| Compound | Symmetry | Functional | Result |
|---|---|---|---|
| orthorhombic Ba2CaCl6 | Immm | r2SCAN+rVV10 | energy above hull 45 meV/atom; cohesive energy 4.53 eV/atom; density 3.28 g/cm³ |
| Sr2Pt4GaSn3 | P-4m2 | r2SCAN | reflectance (450 nm) 49 %; reflectance (550 nm) 62 %; reflectance (633 nm) 64 %; reflectance (650 nm) 63 % |
| tetragonal YPd14Sb | P4/mmm | r2SCAN | states at Fermi level with spin-orbit coupling 0.98 per eV per atom |
| rhombohedral Fe6CoNi | R-3m | r2SCAN | colour CIELAB (L*) 81; colour CIELAB (a*) -4; colour CIELAB (b*) 3; colour CIELAB (C*) 5 |
| K3LiPa3S8 | R-3m | r2SCAN+rVV10 | volume 27.5 Å³/atom |
| monoclinic La4SeBr5 | C2/m | r2SCAN+rVV10 | electrons per atom (filled shells, La 5d) 2.1; band centre from the Fermi level (filled shells, La 5d) -3.10 eV; electrons per atom (filled shells, La 4f) 0.2; band centre from the Fermi level (filled shells, La 4f) -2.61 eV; electrons per atom (filled shells, Se 4p) 4.1; band centre from the Fermi level (filled shells, Se 4p) -4.76 eV |
| orthorhombic LaSiAs3 | Pbca | r2SCAN | interband ε2 (0.5 eV) 14; interband ε2 (0.75 eV) 9.3; interband ε2 (1 eV) 8.6; interband ε2 (1.25 eV) 5.0; interband ε2 (1.5 eV) 4.6; interband ε2 (2 eV) 3.6 |
| La2MgAu3Al4 | P-4m2 | r2SCAN | colour CIELAB (L*) 76; colour CIELAB (a*) -2; colour CIELAB (b*) -1; colour CIELAB (C*) 3 |
| MgCoAs2O7 | P21/c | r2SCAN+U shifted to the HSE06 gap | onset of direct absorption at 1 per μm 4.54 eV; theoretical onset above band gap 0.53 eV; onset of direct absorption at 10 per μm 5.70 eV; direct absorption at 589 nm 0.00 per μm; efficiency of an ideal solar cell 0.5 μm thick by direct absorption 0.0 % |
| orthorhombic Y3Pt2Zn9 | Immm | r2SCAN | mean Bader basin volume (Y) 15.6 Å³; mean Bader basin volume (Pt) 24.0 Å³; mean Bader basin volume (Zn) 16.5 Å³ |
| monoclinic Nb2Cr4Ga3C3 | C2/c | r2SCAN | field gradient Vzz (Nb) -1.41 ×10²¹ V/m²; field gradient's asymmetry (Nb) 0.28; quadrupole coupling size (Nb) 10.9 MHz; highest NQR line (Nb) 1.80 MHz |
| monoclinic C6H7ClCoN2O3 | P21/c | r2SCAN+rVV10 | electrons per atom (filled shells, N 2p) 3.3; band centre from the valence band top (filled shells, N 2p) -5.51 eV; electrons per atom (filled shells, H 1s) 0.6; band centre from the valence band top (filled shells, H 1s) -6.16 eV; electrons per atom (filled shells, Cl 3p) 5.6; band centre from the valence band top (filled shells, Cl 3p) -2.24 eV |
| triclinic C11H20N2O3 | P1 | r2SCAN+rVV10 | bulk over shear modulus 1.89; longitudinal sound speed 4.35 km/s; transverse sound speed 2.42 km/s; mean sound speed 2.70 km/s; Debye temperature 401 K; minimum lattice thermal conductivity 1.3 W/(m K) |
| tetragonal Ca3Pd2Pt | P4/mmm | r2SCAN | volume 21.3 Å³/atom |
| Y4NiAg | F-43m | r2SCAN | unscreened plasma energy of free electrons 1.05 eV; lowest plasmon 12.30 eV; sunlight absorbed by an opaque piece 42 %; daylight through a 10 nm film 21 %; mean interband ε2 from 800 to 2500 nm 37 |
| monoclinic KP2Po | P21/m | r2SCAN+rVV10 | energy of formation -0.47 eV/atom |